Calculated properties

DFT (r2SCAN) gives BaSr2Zn3 [P4/mmm, No. 123] an interband ε_2 at 3 eV of 3.5 and an interband ε_2 at 5 eV of 3.6.

DFT (r2SCAN) predicts that Fe2Ir3 [R-3m, No. 166] has an interband ε_2 at 3 eV of 19 and an interband ε_2 at 5 eV of 6.7.

hybrid DFT (HSE06) gives FrZnCrF6 [Imma, No. 74] a calculated electronic band gap of 5.4 eV.

r²SCAN+rVV10 predicts that In2Te3 [Cc, No. 9] has a bulk elastic modulus of 24 GPa.

DFT (r2SCAN) predicts that Co4RhGa5 [P4/mmm, No. 123] has a volume per atom of 12 A^3/atom.

DFT (r2SCAN) gives GdMgB5O10 [P21/c, No. 14] a ΔE_hull of 0.0 meV atom⁻¹, a cohesive energy of 6.72 eV per atom and a density of 4.30 g/cm³.

r²SCAN+rVV10 predicts that C10H10O6 [C2/c, No. 15] has an energy offset between the first and second valence bands of 0.39 eV.

DFT (r2SCAN) gives SrCa2Ag4 [Immm, No. 71] a ρλ along the worst axis of 26.7 ×10⁻¹⁶ Ω m².